Relaxed structures from a DFT study of Nb at the coincidence interface of Ru(0001) with Si-terminated 3C-SiC(111)

They can include metastable forms and reference structures, such as a clean host or a free molecule. Learned potentials proposed many of the starting structures, and made any amorphous part.

A periodic cell (C36NbRu83Si36), relaxed in r2SCAN with the first 30 atoms held:
156
Lattice="8.1126 4.6838 0 -8.1126 4.6838 0 0 0 25.0647" pbc="T T T"
Si 0.049 0.054 21.236
Si -2.673 1.611 21.236
Si 2.736 1.611 21.236
Si -5.365 3.158 21.236
Si 0.044 3.159 21.236
Si 5.453 3.158 21.236
Si -2.655 4.737 21.236
Si 2.754 4.737 21.236
Si 0.032 6.295 21.236
C 0.943 1.608 21.711
C -1.761 6.291 21.711
C 3.647 6.291 21.711
C -1.761 3.169 21.886
C 3.648 3.169 21.886
C -4.466 4.73 21.921
C 0.943 4.73 21.921
C 6.351 4.73 21.921
C 0.943 7.853 21.886
Ru -1.768 1.61 23.75
Ru 0.943 1.608 23.803
Ru -5.817 3.943 23.75
Ru -0.408 3.943 23.75
Ru 5 3.943 23.75
Ru -3.108 3.953 23.75
Ru 2.301 3.953 23.75
Ru -4.472 6.295 23.75
Ru -1.761 6.291 23.803
Ru 0.937 6.294 23.75
Ru 3.647 6.291 23.803
Ru -0.404 8.637 23.75
Ru -3.104 2.396 0.766
Ru -0.418 2.392 0.765
Ru 2.303 2.396 0.764
Ru -7.167 4.721 0.765
Ru -4.465 4.732 0.771
Ru -1.758 4.72 0.767
Ru 0.943 4.731 0.772
Ru 3.65 4.72 0.766
Ru 6.352 4.731 0.771
Ru -3.123 7.076 0.766
Ru -0.4 7.08 0.766
Ru 2.285 7.076 0.766
Ru -1.761 1.606 2.888
Ru 0.944 1.608 2.921
Ru -0.407 3.95 2.89
Ru 5.001 3.949 2.89
Ru -5.815 3.951 2.889
Ru -3.113 3.953 2.889
Ru 2.294 3.952 2.888
Ru -4.467 6.29 2.89
Ru -1.76 6.292 2.904
Ru 0.942 6.291 2.89
Ru 3.648 6.292 2.904
Ru -0.41 8.637 2.889
Ru -3.113 2.391 5.027
Ru -0.413 2.392 5.03
Ru 2.298 2.39 5.029
Ru -7.171 4.727 5.03
Ru -1.765 4.73 5.03
Ru 3.648 4.73 5.028
Ru -3.113 7.076 5.03
Ru -0.407 7.072 5.029
Ru 2.293 7.073 5.027
Ru -4.466 4.731 5.051
Ru 0.942 4.731 5.051
Ru 6.352 4.731 5.05
Ru -1.76 1.608 7.165
Ru 0.944 1.61 7.185
Ru -3.113 3.945 7.181
Ru -5.813 3.954 7.165
Ru -0.41 3.96 7.167
Ru 2.294 3.952 7.164
Ru 4.997 3.955 7.181
Ru -4.455 6.293 7.166
Ru -1.76 6.293 7.178
Ru 0.949 6.296 7.181
Ru 3.648 6.293 7.178
Ru -0.413 8.627 7.166
Ru -3.123 2.388 9.283
Ru -0.399 2.391 9.268
Ru 2.292 2.382 9.267
Ru -7.174 4.74 9.268
Ru -4.472 4.743 9.296
Ru -1.769 4.739 9.296
Ru 0.94 4.72 9.297
Ru 3.65 4.742 9.284
Ru 6.367 4.735 9.296
Ru -3.102 7.079 9.297
Ru -0.41 7.063 9.296
Ru 2.303 7.067 9.284
Ru -1.827 1.609 11.344
Ru -5.782 3.896 11.344
Ru 2.328 4.008 11.344
Ru -0.386 3.919 11.358
Ru 5.024 3.916 11.354
Ru -3.093 3.989 11.353
Ru -4.503 6.293 11.359
Ru 0.901 6.292 11.354
Ru -0.392 8.668 11.359
Ru -1.762 6.293 11.472
Ru 3.647 6.292 11.495
Nb 0.941 1.607 11.688
Si -2.6 1.602 13.668
Si -5.397 3.224 13.668
Si 5.423 3.221 13.668
Si -0.013 3.269 13.692
Si -2.697 4.679 13.668
Si 2.71 4.675 13.668
Si -5.252 6.285 13.692
Si 0.1 6.285 13.668
Si -0.021 9.315 13.692
C 0.942 1.606 14.161
C -1.762 6.29 14.213
C 3.646 6.29 14.21
C -1.772 3.171 14.383
C 3.655 3.174 14.384
C -4.459 4.721 14.393
C 0.945 4.739 14.394
C 6.34 4.726 14.393
C 0.943 7.84 14.383
Si 0.942 1.607 16.152
Si -1.766 3.17 16.239
Si 3.651 3.17 16.239
Si -4.463 4.726 16.244
Si 0.943 4.733 16.244
Si 6.346 4.728 16.244
Si -1.762 6.29 16.174
Si 3.646 6.29 16.174
Si 0.943 7.847 16.239
C -0.844 1.608 16.825
C -3.572 3.153 16.839
C 1.837 3.152 16.825
C -6.279 4.743 16.825
C -0.869 4.742 16.835
C 4.538 4.743 16.839
C -3.55 6.291 16.835
C 1.86 6.292 16.839
C -0.867 7.838 16.835
Si -0.847 1.608 18.719
Si -3.57 3.158 18.725
Si 1.838 3.157 18.719
Si -6.276 4.74 18.719
Si -0.866 4.739 18.724
Si 4.542 4.739 18.726
Si -3.554 6.291 18.724
Si 1.856 6.292 18.725
Si -0.865 7.843 18.724
C 0.03 0.031 19.336
C -2.642 1.605 19.338
C 2.764 1.605 19.336
C -5.376 3.188 19.337
C 0.034 3.186 19.336
C 5.442 3.186 19.339
C -2.675 4.714 19.339
C 2.733 4.713 19.338
C 0.061 6.289 19.339

A periodic cell (C36NbRu83Si36), relaxed in r2SCAN with the first 30 atoms held:
156
Lattice="8.1126 4.6838 0 -8.1126 4.6838 0 0 0 25.0647" pbc="T T T"
Si 0.049 0.054 21.236
Si -2.673 1.611 21.236
Si 2.736 1.611 21.236
Si -5.365 3.158 21.236
Si 0.044 3.159 21.236
Si 5.453 3.158 21.236
Si -2.655 4.737 21.236
Si 2.754 4.737 21.236
Si 0.032 6.295 21.236
C 0.943 1.608 21.711
C -1.761 6.291 21.711
C 3.647 6.291 21.711
C -1.761 3.169 21.886
C 3.648 3.169 21.886
C -4.466 4.73 21.921
C 0.943 4.73 21.921
C 6.351 4.73 21.921
C 0.943 7.853 21.886
Ru -1.768 1.61 23.75
Ru 0.943 1.608 23.803
Ru -5.817 3.943 23.75
Ru -0.408 3.943 23.75
Ru 5 3.943 23.75
Ru -3.108 3.953 23.75
Ru 2.301 3.953 23.75
Ru -4.472 6.295 23.75
Ru -1.761 6.291 23.803
Ru 0.937 6.294 23.75
Ru 3.647 6.291 23.803
Ru -0.404 8.637 23.75
Ru -3.103 2.396 0.766
Ru -0.419 2.392 0.772
Ru 2.305 2.396 0.765
Ru -7.166 4.719 0.766
Ru -4.463 4.73 0.771
Ru -1.759 4.718 0.767
Ru 0.945 4.729 0.771
Ru 3.651 4.718 0.767
Ru 6.354 4.731 0.771
Ru -3.122 7.076 0.768
Ru -0.399 7.08 0.766
Ru 2.286 7.075 0.767
Ru -1.76 1.606 2.897
Ru 0.945 1.607 2.911
Ru -5.813 3.947 2.891
Ru -0.406 3.948 2.898
Ru 5.001 3.947 2.891
Ru -3.11 3.95 2.895
Ru 2.296 3.95 2.895
Ru -4.463 6.29 2.89
Ru -1.76 6.292 2.905
Ru 0.944 6.292 2.89
Ru 3.648 6.291 2.905
Ru -0.407 8.636 2.895
Ru -3.116 2.395 5.025
Ru 2.307 2.394 5.024
Ru -7.171 4.715 5.025
Ru -1.77 4.728 5.026
Ru 0.954 4.732 5.04
Ru 3.647 4.725 5.034
Ru 6.356 4.718 5.039
Ru -3.114 7.073 5.034
Ru -0.404 7.072 5.033
Ru 2.296 7.073 5.033
Ru -0.408 2.388 5.055
Ru -4.463 4.728 5.052
Ru -1.766 1.605 7.153
Ru 0.961 1.601 7.157
Ru -3.105 3.934 7.185
Ru 2.295 3.937 7.187
Ru -5.818 3.952 7.18
Ru -0.41 3.968 7.159
Ru 4.995 3.955 7.18
Ru -4.457 6.294 7.179
Ru -1.757 6.293 7.183
Ru 0.953 6.296 7.182
Ru 3.653 6.29 7.187
Ru -0.403 8.631 7.186
Ru -3.122 2.379 9.317
Ru 2.314 2.381 9.309
Ru -7.172 4.719 9.309
Ru -4.463 4.73 9.289
Ru -1.782 4.744 9.305
Ru 0.962 4.742 9.297
Ru 3.641 4.736 9.302
Ru 6.353 4.713 9.291
Ru -3.105 7.073 9.299
Ru -0.41 7.06 9.299
Ru 2.309 7.076 9.302
Nb -0.397 2.399 9.366
Ru -1.81 1.565 11.414
Ru -5.784 3.925 11.356
Ru 5.016 3.916 11.356
Ru -3.09 3.975 11.37
Ru -0.386 3.962 11.411
Ru 2.302 3.979 11.363
Ru -4.482 6.276 11.361
Ru 0.911 6.296 11.36
Ru -0.396 8.667 11.359
Ru -1.762 6.294 11.481
Ru 3.64 6.286 11.504
Ru 0.967 1.586 11.599
Si -2.62 1.617 13.7
Si -5.395 3.223 13.668
Si 0.013 3.216 13.681
Si 5.422 3.221 13.667
Si -8.11 4.684 13.67
Si -2.694 4.684 13.671
Si 2.706 4.681 13.668
Si -5.307 6.286 13.669
Si 0.096 6.289 13.669
C 0.943 1.606 14.216
C -1.763 6.294 14.215
C 3.638 6.293 14.218
C -1.764 3.173 14.38
C 3.644 3.17 14.364
C -4.466 4.73 14.378
C 0.938 4.732 14.38
C 6.344 4.734 14.376
C 0.939 7.855 14.364
Si 0.942 1.608 16.173
Si -1.764 3.172 16.239
Si 3.645 3.169 16.228
Si -4.467 4.731 16.235
Si 0.939 4.732 16.236
Si 6.348 4.732 16.236
Si -1.763 6.293 16.172
Si 3.642 6.293 16.177
Si 0.94 7.854 16.228
C -0.847 1.61 16.831
C -3.574 3.157 16.833
C 1.836 3.157 16.829
C -6.278 4.743 16.829
C -0.87 4.745 16.834
C 4.537 4.743 16.83
C -3.552 6.294 16.83
C 1.854 6.295 16.831
C -0.868 7.842 16.829
Si -0.85 1.609 18.722
Si -3.571 3.161 18.723
Si 1.839 3.16 18.72
Si -6.275 4.739 18.721
Si -0.867 4.74 18.723
Si 4.541 4.739 18.721
Si -3.555 6.293 18.72
Si 1.853 6.293 18.722
Si -0.866 7.845 18.72
C 0.029 0.032 19.336
C -2.645 1.606 19.336
C 2.764 1.606 19.336
C -5.376 3.187 19.337
C 0.033 3.188 19.336
C 5.442 3.187 19.336
C -2.676 4.716 19.337
C 2.733 4.716 19.336
C 0.059 6.291 19.337

A periodic cell (C36NbRu83Si36), relaxed in r2SCAN with the first 30 atoms held:
156
Lattice="8.1126 4.6838 0 -8.1126 4.6838 0 0 0 25.0647" pbc="T T T"
Si 0.049 0.054 21.236
Si -2.673 1.611 21.236
Si 2.736 1.611 21.236
Si -5.365 3.158 21.236
Si 0.044 3.159 21.236
Si 5.453 3.158 21.236
Si -2.655 4.737 21.236
Si 2.754 4.737 21.236
Si 0.032 6.295 21.236
C 0.943 1.608 21.711
C -1.761 6.291 21.711
C 3.647 6.291 21.711
C -1.761 3.169 21.886
C 3.648 3.169 21.886
C -4.466 4.73 21.921
C 0.943 4.73 21.921
C 6.351 4.73 21.921
C 0.943 7.853 21.886
Ru -1.768 1.61 23.75
Ru 0.943 1.608 23.803
Ru -5.817 3.943 23.75
Ru -0.408 3.943 23.75
Ru 5 3.943 23.75
Ru -3.108 3.953 23.75
Ru 2.301 3.953 23.75
Ru -4.472 6.295 23.75
Ru -1.761 6.291 23.803
Ru 0.937 6.294 23.75
Ru 3.647 6.291 23.803
Ru -0.404 8.637 23.75
Ru -3.105 2.396 0.764
Ru -0.419 2.392 0.767
Ru 2.304 2.395 0.765
Ru -7.166 4.72 0.765
Ru -4.465 4.731 0.778
Ru -1.759 4.72 0.766
Ru 0.944 4.731 0.773
Ru 3.649 4.72 0.767
Ru 6.352 4.731 0.773
Ru -3.123 7.075 0.765
Ru -0.4 7.079 0.766
Ru 2.286 7.076 0.766
Ru -1.761 1.606 2.889
Ru 0.945 1.607 2.912
Ru -5.816 3.95 2.898
Ru -0.406 3.949 2.891
Ru -3.114 3.952 2.896
Ru 2.294 3.953 2.889
Ru 5.002 3.95 2.89
Ru -4.465 6.29 2.897
Ru -1.762 6.291 2.912
Ru 0.942 6.289 2.89
Ru 3.648 6.293 2.912
Ru -0.411 8.636 2.888
Ru -3.112 2.381 5.023
Ru -0.411 2.391 5.034
Ru 2.29 2.393 5.024
Ru -7.178 4.732 5.023
Ru -1.756 4.731 5.025
Ru 3.644 4.727 5.034
Ru 6.351 4.73 5.049
Ru -3.109 7.077 5.023
Ru -0.407 7.072 5.033
Ru 2.292 7.066 5.024
Ru -4.466 4.73 5.07
Ru 0.942 4.73 5.051
Ru -1.75 1.611 7.176
Ru 0.951 1.608 7.188
Ru -5.833 3.948 7.153
Ru -3.103 3.936 7.154
Ru 2.296 3.944 7.183
Ru -0.413 3.953 7.184
Ru 4.994 3.958 7.177
Ru -4.457 6.308 7.153
Ru -1.765 6.286 7.188
Ru 0.948 6.295 7.183
Ru 3.645 6.299 7.188
Ru -0.412 8.623 7.177
Ru -3.111 2.357 9.296
Ru -0.399 2.39 9.297
Ru 2.281 2.388 9.311
Ru -7.199 4.744 9.296
Ru -1.755 4.742 9.312
Ru 0.944 4.731 9.296
Ru 3.64 4.738 9.296
Ru 6.352 4.731 9.293
Ru -3.087 7.091 9.297
Ru -0.412 7.062 9.296
Ru 2.302 7.06 9.312
Nb -4.465 4.731 9.394
Ru -1.789 1.598 11.357
Ru -5.833 3.913 11.412
Ru -0.377 3.917 11.358
Ru 5.025 3.932 11.357
Ru -3.072 3.954 11.413
Ru 2.309 3.993 11.358
Ru -4.489 6.326 11.412
Ru 0.899 6.282 11.359
Ru -0.405 8.664 11.357
Ru 0.96 1.605 11.503
Ru -1.772 6.277 11.501
Ru 3.64 6.307 11.503
Si -2.608 1.599 13.668
Si -5.368 3.21 13.689
Si 0.018 3.22 13.67
Si 5.428 3.221 13.668
Si -8.107 4.686 13.667
Si -2.699 4.709 13.689
Si 2.712 4.685 13.67
Si -5.331 6.271 13.689
Si 0.096 6.285 13.67
C 0.931 1.606 14.229
C -1.758 6.301 14.23
C 3.653 6.282 14.23
C -1.766 3.175 14.355
C 3.642 3.163 14.355
C -4.466 4.73 14.398
C 0.942 4.73 14.378
C 6.35 4.73 14.379
C 0.95 7.852 14.355
Si 0.938 1.608 16.179
Si -1.764 3.171 16.226
Si 3.646 3.166 16.226
Si -4.466 4.73 16.249
Si 0.942 4.73 16.235
Si 6.351 4.73 16.235
Si -1.759 6.295 16.179
Si 3.649 6.287 16.179
Si 0.945 7.853 16.226
C -0.85 1.611 16.831
C -3.57 3.154 16.834
C 1.838 3.156 16.83
C -6.279 4.742 16.834
C -0.869 4.742 16.83
C 4.54 4.737 16.831
C -3.549 6.294 16.834
C 1.858 6.293 16.83
C -0.863 7.842 16.831
Si -0.852 1.609 18.721
Si -3.568 3.159 18.723
Si 1.84 3.16 18.721
Si -6.275 4.738 18.723
Si -0.866 4.738 18.721
Si 4.543 4.736 18.721
Si -3.554 6.293 18.723
Si 1.854 6.292 18.721
Si -0.863 7.845 18.721
C 0.029 0.033 19.337
C -2.645 1.604 19.337
C 2.764 1.605 19.337
C -5.374 3.186 19.337
C 0.034 3.187 19.336
C 5.444 3.186 19.337
C -2.674 4.715 19.337
C 2.734 4.715 19.336
C 0.06 6.289 19.336

A periodic cell (C36NbRu83Si36), relaxed in r2SCAN with the first 30 atoms held:
156
Lattice="8.1126 4.6838 0 -8.1126 4.6838 0 0 0 25.0647" pbc="T T T"
Si 0.049 0.054 21.236
Si -2.673 1.611 21.236
Si 2.736 1.611 21.236
Si -5.365 3.158 21.236
Si 0.044 3.159 21.236
Si 5.453 3.158 21.236
Si -2.655 4.737 21.236
Si 2.754 4.737 21.236
Si 0.032 6.295 21.236
C 0.943 1.608 21.711
C -1.761 6.291 21.711
C 3.647 6.291 21.711
C -1.761 3.169 21.886
C 3.648 3.169 21.886
C -4.466 4.73 21.921
C 0.943 4.73 21.921
C 6.351 4.73 21.921
C 0.943 7.853 21.886
Ru -1.768 1.61 23.75
Ru 0.943 1.608 23.803
Ru -5.817 3.943 23.75
Ru -0.408 3.943 23.75
Ru 5 3.943 23.75
Ru -3.108 3.953 23.75
Ru 2.301 3.953 23.75
Ru -4.472 6.295 23.75
Ru -1.761 6.291 23.803
Ru 0.937 6.294 23.75
Ru 3.647 6.291 23.803
Ru -0.404 8.637 23.75
Ru -3.108 2.401 0.766
Ru -0.422 2.399 0.764
Ru 2.3 2.402 0.764
Ru -7.171 4.725 0.763
Ru -4.468 4.736 0.771
Ru -1.761 4.724 0.766
Ru 0.938 4.735 0.772
Ru 3.646 4.724 0.767
Ru 6.348 4.736 0.771
Ru -3.126 7.082 0.767
Ru -0.404 7.085 0.766
Ru 2.282 7.082 0.766
Ru -1.769 1.62 2.887
Ru 0.937 1.621 2.91
Ru -5.825 3.961 2.889
Ru -3.12 3.962 2.89
Ru -0.417 3.96 2.902
Ru 2.287 3.961 2.889
Ru 4.993 3.96 2.892
Ru -4.475 6.303 2.888
Ru -1.767 6.304 2.905
Ru 0.934 6.302 2.891
Ru 3.641 6.304 2.902
Ru -0.415 8.647 2.889
Ru -3.124 2.409 5.033
Ru -0.423 2.408 5.03
Ru 2.286 2.409 5.032
Ru -7.183 4.746 5.025
Ru -1.776 4.746 5.03
Ru 3.636 4.746 5.028
Ru 6.338 4.748 5.046
Ru -4.479 4.75 5.049
Ru -3.129 7.095 5.028
Ru -0.418 7.093 5.034
Ru 2.282 7.096 5.028
Ru 0.93 4.751 5.052
Ru -1.776 1.644 7.156
Ru 0.937 1.64 7.17
Ru -5.841 3.981 7.171
Ru -3.136 3.964 7.165
Ru -0.43 3.974 7.185
Ru 2.283 3.959 7.164
Ru 4.978 3.977 7.175
Ru -4.477 6.33 7.179
Ru -1.77 6.328 7.164
Ru 0.93 6.334 7.167
Ru 3.632 6.32 7.181
Ru -0.42 8.652 7.178
Ru -3.13 2.421 9.3
Ru -0.408 2.405 9.295
Ru 2.244 2.416 9.308
Ru -7.201 4.784 9.277
Ru -4.496 4.774 9.271
Ru -1.805 4.772 9.278
Ru 0.933 4.771 9.278
Ru 3.623 4.772 9.279
Ru 6.34 4.766 9.259
Ru -3.119 7.109 9.3
Ru -0.435 7.091 9.314
Ru 2.291 7.116 9.29
Ru -1.847 1.6 11.345
Ru 2.334 4.027 11.348
Ru 4.999 3.972 11.349
Ru -4.527 6.318 11.342
Ru -0.417 8.712 11.343
Ru -5.826 3.971 11.357
Ru -3.153 4.014 11.354
Nb -0.43 3.998 11.359
Ru 0.901 6.35 11.356
Ru 3.625 6.337 11.451
Ru -1.805 6.377 11.489
Ru 0.894 1.714 11.833
Si -2.595 1.568 13.654
Si -5.375 3.189 13.653
Si 5.434 3.203 13.66
Si -2.676 4.662 13.658
Si 2.741 4.655 13.656
Si -5.259 6.25 13.676
Si 0.108 6.257 13.661
Si 0.018 9.302 13.673
Si 0.089 3.098 13.824
C -1.75 6.269 14.218
C 3.663 6.264 14.222
C 0.996 1.514 14.26
C -1.728 3.138 14.353
C 3.663 3.143 14.371
C -4.439 4.69 14.38
C 0.958 4.686 14.369
C 6.364 4.704 14.379
C 0.963 7.808 14.371
Si 0.97 1.562 16.206
Si -1.744 3.15 16.233
Si 3.662 3.147 16.231
Si -4.446 4.703 16.236
Si 0.954 4.706 16.241
Si 6.362 4.707 16.234
Si -1.752 6.276 16.171
Si 3.661 6.268 16.169
Si 0.956 7.823 16.232
C -0.829 1.586 16.828
C -3.552 3.132 16.829
C 1.851 3.13 16.831
C -6.255 4.706 16.841
C -0.857 4.724 16.829
C 4.552 4.721 16.831
C -3.539 6.271 16.832
C 1.871 6.266 16.83
C -0.853 7.82 16.831
Si -0.842 1.595 18.723
Si -3.557 3.145 18.721
Si 1.848 3.146 18.724
Si -6.263 4.72 18.729
Si -0.859 4.727 18.722
Si 4.551 4.725 18.721
Si -3.546 6.279 18.722
Si 1.862 6.276 18.722
Si -0.857 7.831 18.721
C -2.636 1.593 19.336
C -5.365 3.171 19.335
C 0.041 3.176 19.334
C 5.449 3.175 19.335
C -8.075 4.703 19.336
C -2.667 4.704 19.336
C 2.741 4.702 19.336
C -5.341 6.276 19.337
C 0.067 6.278 19.336
